Relaxed structures from a DFT study of Ga on Si's site at the Si core of the 30° Shockley partial in SiC (F-43m)

They can include metastable forms and reference structures, such as a clean host or a free molecule. Learned potentials proposed many of the starting structures, and made any amorphous part.

The defect in the dipole's cell (C288GaSi287, net moment 1 μB), relaxed in r2SCAN:
576
Lattice="16.4965 -15.1155 0.7512 15.6266 15.1155 -0.6638 0 0 12.3218" pbc="T T T"
C 9.608 7.229 -0.275
Si 20.339 5.349 -0.163
C 20.322 7.226 -0.171
Si 11.407 7.851 -0.189
Si 22.091 7.861 -0.227
C 11.429 9.736 -0.167
C 16.853 2.196 -0.052
Si 13.273 2.824 -0.091
Si 18.615 2.831 -0.074
C 13.224 4.708 -0.143
C 18.572 4.713 -0.121
Si 15.003 5.337 -0.121
C 14.988 7.223 -0.133
Si 16.766 7.85 -0.128
C 16.773 9.736 -0.105
Si 13.221 10.37 -0.108
Si 18.548 10.362 -0.124
C 18.571 12.247 -0.073
Si 11.668 0.301 0.041
Si 16.936 0.31 0.035
C 13.286 12.263 -0.033
Si 15.072 12.895 -0.017
C 9.975 -0.363 0.115
Si 9.988 -2.251 0.229
Si 20.623 -2.193 0.184
C 22.518 -5.333 0.315
C 24.322 -2.761 0.326
Si 8.252 -4.814 0.366
Si 24.318 -4.682 0.38
C 8.274 -2.994 0.36
C 6.463 -5.392 0.453
Si 4.706 -2.234 0.547
Si 26.168 -2.184 0.648
C 4.736 -0.338 0.657
Si 3.048 0.318 0.742
C 31.681 -0.321 0.84
C 26.302 -0.279 0.947
Si 29.925 0.318 0.89
C 3.237 2.21 0.912
Si 5.059 2.821 0.973
Si 26.525 2.905 1.14
C 5.098 4.713 1.057
C 26.543 4.773 1.172
Si 6.905 5.32 1.188
Si 8.71 7.874 1.238
C 7.369 -0.502 1.259
C 8.786 2.145 1.317
C 24.752 2.351 1.26
C 10.526 4.7 1.327
Si 22.992 5.393 1.293
C 22.983 7.258 1.297
Si 10.566 2.81 1.384
Si 21.267 2.849 1.411
C 15.904 4.709 1.428
C 21.235 4.73 1.37
Si 12.315 5.331 1.381
Si 17.677 5.34 1.419
C 12.308 7.219 1.364
C 17.659 7.222 1.408
Si 14.093 7.85 1.404
Si 19.432 7.851 1.38
C 14.11 9.739 1.43
C 19.432 9.73 1.399
Si 15.894 10.368 1.446
C 23.09 -0.309 1.504
C 14.182 2.193 1.474
C 19.514 2.205 1.472
Si 15.951 2.825 1.476
C 15.942 12.259 1.509
Si 17.724 12.893 1.496
C 12.525 -0.325 1.62
C 17.844 -0.318 1.589
Si 9.001 0.27 1.571
Si 14.28 0.309 1.584
Si 19.597 0.32 1.561
Si 24.73 0.529 1.588
C 14.402 -12.9 1.691
Si 16.186 -12.272 1.67
C 16.231 -10.381 1.73
Si 18.018 -9.755 1.741
Si 16.218 -4.719 1.739
C 16.17 -2.834 1.69
Si 12.608 -2.209 1.706
Si 17.938 -2.204 1.687
Si 12.691 -9.733 1.779
C 12.69 -7.853 1.797
C 18.031 -7.864 1.764
Si 14.465 -7.23 1.765
Si 19.82 -7.239 1.799
C 14.444 -5.346 1.753
C 19.81 -5.347 1.78
Si 10.887 -4.733 1.816
Si 21.598 -4.714 1.827
C 10.854 -2.852 1.781
C 21.556 -2.822 1.764
Si 7.359 -2.303 1.84
Si 23.338 -2.165 1.781
C 23.416 -7.885 1.917
Si 9.135 -7.244 1.897
C 9.124 -5.378 1.909
C 25.221 -5.33 1.96
Si 5.576 -4.763 2.008
C 5.591 -2.893 2.036
Si 27.031 -4.727 2.106
Si 5.797 0.274 2.113
C 27.068 -2.831 2.195
Si 28.888 -2.22 2.26
C 2.19 -0.326 2.275
Si 0.442 0.315 2.324
C 29.031 -0.321 2.412
Si 27.3 0.326 2.497
C 5.989 2.154 2.504
C 27.379 2.229 2.645
Si 25.661 5.391 2.734
Si 7.817 2.745 2.779
Si 23.89 2.95 2.831
C 7.813 4.663 2.765
C 23.877 4.801 2.819
Si 9.607 5.32 2.84
C 9.609 7.227 2.806
C 22.165 2.225 2.949
C 13.221 4.702 2.938
Si 20.341 5.351 2.917
C 14.99 7.221 2.947
C 20.324 7.231 2.91
Si 11.406 7.851 2.888
Si 22.093 7.869 2.854
C 11.424 9.746 2.907
C 11.483 2.183 2.967
C 16.857 2.197 3.029
Si 13.266 2.817 2.992
Si 18.618 2.832 3.006
C 18.575 4.715 2.959
Si 15.002 5.334 2.96
Si 16.769 7.851 2.952
C 16.781 9.739 2.975
Si 13.219 10.369 2.971
Si 18.56 10.367 2.957
C 13.266 12.262 3.042
C 18.606 12.258 3.006
C 15.193 -0.321 3.131
C 20.489 -0.31 3.127
Si 11.585 0.302 3.134
Si 16.946 0.312 3.115
Si 22.225 0.332 3.054
Si 15.062 12.895 3.062
C 17.06 -12.904 3.199
Si 18.857 -12.275 3.211
C 13.51 -2.84 3.246
C 18.853 -2.832 3.25
Si 15.27 -2.206 3.217
C 9.791 -0.343 3.216
Si 13.532 -12.264 3.251
C 13.567 -10.374 3.303
C 18.905 -10.384 3.282
Si 20.702 -9.763 3.337
Si 15.348 -9.748 3.28
C 15.354 -7.86 3.301
Si 11.802 -7.232 3.35
Si 17.136 -7.234 3.301
C 11.785 -5.356 3.341
C 17.119 -5.346 3.287
Si 13.551 -4.722 3.294
Si 18.901 -4.72 3.304
Si 9.944 -2.218 3.314
Si 20.63 -2.198 3.266
C 10.031 -7.862 3.411
C 20.721 -7.865 3.354
Si 22.518 -7.239 3.429
C 22.522 -5.33 3.396
C 24.33 -2.748 3.407
C 6.456 -5.373 3.535
Si 8.217 -4.734 3.453
Si 24.32 -4.68 3.463
C 8.18 -2.817 3.452
Si 4.77 -2.243 3.623
Si 26.184 -2.191 3.723
C 4.948 -0.35 3.714
Si 3.147 0.303 3.805
C 31.658 -0.323 3.927
C 26.42 -0.315 4.04
Si 29.911 0.316 3.982
Si 24.778 0.527 3.967
C 3.261 2.198 3.986
Si 5.073 2.81 4.046
C 5.104 4.708 4.13
Si 26.542 2.905 4.22
C 24.784 2.343 4.349
C 26.551 4.773 4.251
Si 6.907 5.318 4.265
Si 8.71 7.872 4.319
C 8.751 2.126 4.416
C 10.518 4.69 4.41
Si 22.992 5.392 4.377
C 12.306 7.214 4.44
C 22.983 7.257 4.378
Si 10.552 2.795 4.471
Si 21.267 2.849 4.49
C 15.904 4.709 4.509
C 21.235 4.73 4.45
Si 12.312 5.326 4.46
Si 17.676 5.339 4.499
C 17.658 7.222 4.489
Si 14.093 7.847 4.483
Si 19.431 7.85 4.462
C 14.111 9.737 4.506
C 19.429 9.728 4.483
Si 15.895 10.368 4.524
C 23.203 -0.272 4.615
Si 14.284 0.309 4.647
Si 19.595 0.32 4.649
C 14.183 2.193 4.552
C 19.515 2.205 4.553
Si 15.952 2.825 4.555
C 15.944 12.258 4.579
Si 17.726 12.894 4.566
C 12.533 -0.328 4.668
C 17.843 -0.318 4.675
C 14.397 -12.901 4.771
Si 16.182 -12.27 4.751
C 16.229 -10.38 4.811
Si 18.017 -9.751 4.822
C 18.031 -7.861 4.845
Si 14.466 -7.229 4.847
C 14.445 -5.346 4.835
Si 16.218 -4.719 4.82
C 10.855 -2.857 4.836
C 16.17 -2.834 4.771
C 21.573 -2.81 4.843
Si 12.609 -2.212 4.774
Si 17.938 -2.205 4.767
Si 8.928 0.262 4.823
Si 12.695 -9.732 4.86
C 12.691 -7.853 4.88
Si 19.821 -7.236 4.88
C 19.814 -5.342 4.861
Si 10.888 -4.736 4.883
Si 21.605 -4.707 4.908
Si 23.367 -2.15 4.876
C 23.416 -7.887 4.996
Si 9.135 -7.246 4.958
C 9.125 -5.381 4.955
C 25.219 -5.332 5.04
Si 5.573 -4.768 5.101
Si 7.337 -2.296 5.103
Si 27.029 -4.733 5.19
C 5.578 -2.901 5.15
C 27.063 -2.838 5.258
Si 28.882 -2.218 5.346
C 2.203 -0.324 5.32
Si 0.45 0.314 5.382
Si 5.72 0.291 5.367
C 29.012 -0.318 5.513
Si 27.267 0.337 5.59
C 5.956 2.177 5.602
C 7.34 -0.49 5.682
C 27.383 2.231 5.728
C 7.807 4.671 5.847
Si 25.659 5.393 5.811
Si 7.797 2.759 5.87
Si 23.897 2.91 5.896
C 23.883 4.777 5.897
Si 9.605 5.322 5.921
C 9.608 7.226 5.885
Si 22.091 7.861 5.934
C 11.5 2.185 6.045
C 22.165 2.229 6.027
C 13.223 4.709 6.019
C 18.572 4.713 6.04
Si 15.003 5.337 6.04
Si 20.338 5.349 5.997
C 14.987 7.222 6.028
C 20.322 7.226 5.99
Si 11.408 7.847 5.965
Si 16.766 7.85 6.033
C 11.43 9.729 5.978
Si 13.221 10.368 6.048
Si 18.548 10.362 6.038
Si 22.265 0.351 6.118
C 16.854 2.196 6.109
Si 13.272 2.825 6.071
Si 18.616 2.831 6.086
C 16.773 9.736 6.057
C 18.571 12.247 6.089
C 13.285 12.26 6.113
Si 15.072 12.894 6.137
C 15.176 -0.32 6.213
C 20.517 -0.306 6.199
Si 11.667 0.301 6.202
Si 16.937 0.311 6.196
C 17.064 -12.905 6.273
Si 13.535 -12.265 6.334
Si 18.861 -12.277 6.286
C 13.5 -2.835 6.327
C 18.852 -2.83 6.325
Si 15.264 -2.205 6.298
Si 20.628 -2.196 6.34
C 9.975 -0.363 6.276
C 13.568 -10.375 6.384
C 18.907 -10.385 6.357
Si 20.704 -9.768 6.414
Si 15.348 -9.748 6.361
C 15.355 -7.861 6.382
C 20.721 -7.87 6.433
Si 11.798 -7.228 6.43
Si 17.136 -7.235 6.382
C 11.776 -5.349 6.422
C 17.12 -5.347 6.367
Si 13.546 -4.719 6.374
Si 18.901 -4.72 6.383
Si 9.988 -2.251 6.39
C 10.022 -7.85 6.49
Si 22.516 -7.243 6.51
C 22.518 -5.335 6.477
Si 8.252 -4.814 6.527
Si 24.317 -4.686 6.547
C 8.273 -2.994 6.521
C 24.319 -2.761 6.492
C 6.463 -5.392 6.614
Si 4.706 -2.234 6.708
Si 26.168 -2.203 6.8
C 4.736 -0.338 6.819
Si 3.048 0.318 6.904
C 31.683 -0.323 7.003
C 26.314 -0.294 7.096
Si 29.928 0.315 7.057
C 3.237 2.209 7.073
Si 5.058 2.82 7.134
C 5.097 4.712 7.218
Si 26.542 2.905 7.293
C 26.545 4.771 7.327
Si 6.904 5.318 7.349
C 7.369 -0.502 7.42
C 24.766 2.333 7.432
Si 8.709 7.874 7.399
C 8.785 2.145 7.478
Si 10.565 2.81 7.545
C 10.525 4.701 7.489
C 21.235 4.73 7.529
Si 12.314 5.335 7.542
Si 22.993 5.39 7.45
C 12.304 7.223 7.525
C 22.983 7.255 7.458
Si 19.431 7.851 7.541
Si 24.759 0.516 7.628
C 14.181 2.194 7.635
C 19.515 2.204 7.631
Si 15.95 2.825 7.637
Si 21.265 2.851 7.568
C 15.904 4.71 7.589
Si 17.676 5.34 7.579
C 17.658 7.223 7.569
Si 14.091 7.852 7.565
C 14.106 9.741 7.591
C 19.431 9.731 7.56
Si 15.891 10.369 7.607
C 17.849 -0.318 7.749
C 23.127 -0.305 7.702
Si 9.001 0.27 7.732
Si 14.28 0.31 7.745
Si 19.603 0.32 7.722
C 15.936 12.259 7.668
Si 17.72 12.893 7.657
Si 16.188 -12.273 7.831
C 16.171 -2.834 7.849
Si 17.941 -2.205 7.845
C 12.525 -0.325 7.781
C 14.405 -12.902 7.851
C 16.231 -10.382 7.891
Si 18.018 -9.756 7.902
Si 12.694 -9.733 7.939
C 18.029 -7.865 7.925
Si 14.465 -7.23 7.926
C 14.445 -5.346 7.913
C 19.805 -5.349 7.94
Si 16.219 -4.719 7.899
C 10.855 -2.852 7.941
C 21.539 -2.823 7.913
Si 12.609 -2.209 7.867
C 12.69 -7.854 7.957
Si 19.818 -7.241 7.961
Si 10.887 -4.733 7.977
Si 21.592 -4.718 7.988
Si 7.359 -2.303 8.002
Si 23.325 -2.194 7.96
C 23.414 -7.889 8.078
Si 9.135 -7.245 8.057
C 9.124 -5.378 8.07
C 25.219 -5.335 8.12
Si 5.575 -4.763 8.169
C 5.59 -2.892 8.198
Si 27.035 -4.728 8.254
C 27.111 -2.872 8.254
Si 5.797 0.274 8.275
Si 28.872 -2.231 8.407
C 2.189 -0.327 8.437
Si 0.441 0.313 8.486
C 29.018 -0.324 8.572
Si 27.298 0.347 8.669
C 5.989 2.153 8.665
C 27.39 2.247 8.798
Si 7.816 2.745 8.941
C 7.813 4.663 8.926
Si 25.663 5.389 8.892
Si 23.877 2.948 8.99
C 23.879 4.796 8.976
Si 9.607 5.322 9.001
C 9.608 7.228 8.967
Si 22.093 7.869 9.013
C 11.483 2.183 9.128
C 22.157 2.23 9.11
C 13.22 4.705 9.1
C 18.574 4.715 9.119
Si 15.001 5.336 9.121
Si 20.34 5.352 9.077
C 14.988 7.223 9.109
C 20.324 7.231 9.07
Si 11.403 7.86 9.051
Si 16.768 7.852 9.113
C 16.778 9.74 9.136
C 11.419 9.754 9.07
Si 13.212 10.375 9.132
Si 18.558 10.367 9.118
Si 22.223 0.345 9.224
C 16.856 2.197 9.188
Si 13.266 2.819 9.153
Si 18.616 2.832 9.165
C 13.257 12.266 9.202
C 18.602 12.258 9.167
Si 15.051 12.895 9.221
C 15.192 -0.321 9.29
C 20.494 -0.311 9.289
Si 11.584 0.303 9.295
Si 16.945 0.311 9.274
C 17.059 -12.905 9.361
Si 13.539 -12.257 9.41
Si 18.856 -12.277 9.372
C 18.903 -10.387 9.443
Si 15.349 -9.746 9.441
C 17.118 -5.347 9.448
C 13.51 -2.84 9.406
C 18.849 -2.833 9.41
Si 15.271 -2.206 9.378
Si 20.625 -2.202 9.426
C 9.791 -0.343 9.377
C 13.57 -10.369 9.464
Si 20.699 -9.767 9.498
C 15.354 -7.859 9.462
C 20.715 -7.873 9.515
Si 11.802 -7.233 9.51
Si 17.135 -7.234 9.462
C 11.785 -5.356 9.502
Si 13.552 -4.722 9.454
Si 18.899 -4.722 9.465
C 24.208 -2.798 9.539
Si 9.944 -2.218 9.475
C 10.031 -7.864 9.57
Si 22.509 -7.247 9.59
C 22.504 -5.35 9.556
Si 8.217 -4.734 9.613
Si 24.296 -4.682 9.617
C 8.18 -2.817 9.613
C 6.456 -5.374 9.695
Si 4.768 -2.243 9.784
Ga 26.148 -2.207 9.876
C 4.948 -0.35 9.875
Si 3.146 0.303 9.966
C 31.652 -0.323 10.088
Si 29.902 0.316 10.143
C 3.261 2.197 10.147
C 26.392 -0.209 10.193
Si 5.073 2.809 10.208
Si 24.76 0.542 10.276
C 5.104 4.707 10.291
Si 26.545 2.907 10.379
C 26.548 4.774 10.412
Si 6.907 5.319 10.426
C 24.767 2.352 10.508
Si 22.99 5.393 10.537
C 22.983 7.257 10.536
Si 8.709 7.88 10.478
C 8.751 2.127 10.577
Si 10.552 2.797 10.632
C 10.518 4.692 10.571
C 21.233 4.731 10.61
Si 12.311 5.33 10.622
C 12.303 7.22 10.604
C 17.658 7.222 10.649
Si 19.43 7.85 10.622
Si 14.091 7.851 10.645
C 19.429 9.728 10.644
C 14.183 2.194 10.712
C 19.51 2.205 10.712
Si 15.952 2.825 10.716
Si 21.26 2.852 10.654
C 15.904 4.709 10.669
Si 17.676 5.339 10.659
C 14.107 9.74 10.669
Si 15.892 10.369 10.685
C 15.937 12.26 10.741
Si 17.722 12.895 10.727
C 12.533 -0.328 10.828
C 17.838 -0.319 10.832
C 23.19 -0.275 10.784
Si 14.284 0.309 10.807
Si 19.588 0.32 10.81
C 14.394 -12.899 10.933
Si 16.18 -12.271 10.912
C 16.169 -2.834 10.933
Si 12.609 -2.212 10.934
Si 17.937 -2.205 10.929
C 16.228 -10.38 10.972
Si 18.016 -9.752 10.983
Si 12.695 -9.73 11.022
C 12.69 -7.852 11.04
C 18.029 -7.862 11.006
Si 14.466 -7.229 11.008
Si 19.819 -7.238 11.041
C 14.444 -5.346 10.996
C 19.808 -5.345 11.023
Si 10.888 -4.736 11.044
Si 16.218 -4.72 10.981
C 10.855 -2.857 10.996
C 21.551 -2.811 11.013
Si 23.349 -2.169 11.025
Si 8.929 0.262 10.984
Si 9.135 -7.247 11.119
C 9.125 -5.382 11.115
Si 21.598 -4.71 11.068
C 23.416 -7.887 11.157
C 25.218 -5.325 11.199
Si 5.572 -4.768 11.262
C 5.578 -2.901 11.31
Si 7.336 -2.296 11.263
Si 27.031 -4.711 11.362
C 27.113 -2.852 11.516
Si 28.875 -2.22 11.521
C 2.201 -0.324 11.481
Si 0.448 0.314 11.541
Si 5.721 0.291 11.528
C 28.995 -0.312 11.671
C 7.34 -0.49 11.842
Si 27.25 0.367 11.764
C 5.956 2.177 11.764
C 27.379 2.253 11.9
Si 7.797 2.76 12.032
C 7.808 4.672 12.008
Si 25.656 5.393 11.975
Si 23.881 2.921 12.07
C 23.878 4.785 12.056
Si 9.605 5.324 12.082
C 11.5 2.185 12.206
C 22.154 2.228 12.186
Si 22.244 0.345 12.289
C 17.063 -12.905 12.434
Si 18.86 -12.276 12.447
C 15.175 -0.32 12.374
C 20.497 -0.305 12.354
Si 13.532 -12.258 12.497
C 13.569 -10.37 12.546
C 18.907 -10.385 12.518
Si 15.348 -9.747 12.522
C 15.355 -7.859 12.543
Si 17.136 -7.234 12.543
C 17.119 -5.347 12.529
Si 13.546 -4.719 12.536
Si 18.9 -4.72 12.545
C 13.499 -2.836 12.488
C 18.849 -2.831 12.493
Si 15.264 -2.205 12.459
Si 20.704 -9.768 12.575
C 20.721 -7.869 12.594
Si 11.798 -7.228 12.592
C 11.776 -5.349 12.583
C 10.022 -7.85 12.652
Si 22.517 -7.242 12.669
